Computed values

r²SCAN+rVV10 gives Sc/Nb co-substituted Pca2₁ Hf$_{0.5}$Zr$_{0.5}$O$_{2}$ (Sc on 12.5% of cation sites, Nb on 12.5% of cation sites) (cell and ions relaxed to zero stress, single Hf$_{12}$Zr$_{12}$Sc$_{4}$Nb$_{4}$O$_{64}$ SQS cell) an effective coordination number of Sc of 6.6, a mean bond length of Sc of 2.152 Å, an effective coordination number of Hf of 6.7, a mean bond length of Hf of 2.129 Å, an effective coordination number of Zr of 6.7 and a mean bond length of Zr of 2.139 Å.
r²SCAN+rVV10 predicts that t-HfO$_{2}$:Sc (P42/nmc) with 6.25% Sc on the cation sublattice and 1.56% charge-compensating V_O on the O sublattice (epitaxial constraint: polar phase (001), biaxial strain -3%, orientation of lowest energy for this phase, 1 SQS, Hf$_{30}$Sc$_{2}$O$_{63}$) has an effective coordination number of Sc of 6.4, a mean bond length of Sc of 2.145 Å, an effective coordination number of Hf of 6.6, a mean bond length of Hf of 2.123 Å, an effective coordination number of O of 3.4 and a mean bond length of O of 2.124 Å.
r²SCAN+rVV10 predicts that t-Hf$_{0.5}$Zr$_{0.5}$O$_{2}$:Sc (P42/nmc) with 6.25% Sc on the cation sublattice and 1.56% charge-compensating V_O on the O sublattice (epitaxial constraint: polar phase (111), biaxial strain -3%, orientation of lowest energy for this phase, 1 SQS, Hf$_{15}$Zr$_{15}$Sc$_{2}$O$_{63}$) (remark: the tetragonal cell is distorted, and is tetragonal only on average) has an effective coordination number of Sc of 6.0, a mean bond length of Sc of 2.138 Å, an effective coordination number of Hf of 6.4, a mean bond length of Hf of 2.116 Å, an effective coordination number of Zr of 6.3 and a mean bond length of Zr of 2.131 Å.
r²SCAN+rVV10 gives antipolar Pbca-ZrO$_{2}$ with 6.25% of the host cations replaced by scandium and 1.56% of the oxygen sites left vacant to compensate (epitaxial constraint: polar phase (111), biaxial strain +3%, orientation of lowest energy for this phase, 1 SQS, Zr$_{30}$Sc$_{2}$O$_{63}$) an effective coordination number of Sc of 6.2, a mean bond length of Sc of 2.165 Å, an effective coordination number of Zr of 6.6, a mean bond length of Zr of 2.162 Å, an effective coordination number of O of 3.4 and a mean bond length of O of 2.162 Å.